DFT results

Within HSE06, the point defect Ni_Hf in monoclinic hafnium(IV) oxide [P2_1/c] (charge +1, spin 1/2, about C1 symmetry, nucleus: O with 3 Hf at 2.03 to 2.16 Å, 3.01 Å from the atom with the most spin) (remark: a lower, rearranged state exists; the ground state is unsure) is found to have a ¹⁷O HFC principal value A_ii (lowest in magnitude) of 0.35 MHz, a ¹⁷O A-tensor eigenvalue of intermediate magnitude of 0.56 MHz, a ¹⁷O A-tensor eigenvalue of largest magnitude of -9.62 MHz and an A_iso^core(¹⁷O) of 2.67 MHz.
Within HSE06, the Ge_Si-C_Si associate in α-quartz silicon(IV) oxide [P3_221] (charge -1, spin 1/2, about C1 symmetry, nucleus: O with 1 Si at 1.60 Å and 1 Ge at 1.90 Å, 1.9 Å from the atom with the most spin) (remark: this charge is never the stable one) is found to have a ¹⁷O HFC principal value A_ii (lowest in magnitude) of -84.5 MHz, a ¹⁷O A-tensor eigenvalue of intermediate magnitude of -85.1 MHz, a ¹⁷O A-tensor eigenvalue of largest magnitude of -176 MHz and an A_iso^core(¹⁷O) of 23.8 MHz.